Calculated properties

Crystal  Symmetry  Functional  B$_0$ [GPa]
orthorhombic Ag$_2$GeTe$_3$  #36  r2SCAN+rVV10  46
B2 LaMg  Pm-3m  r2SCAN meta-GGA  35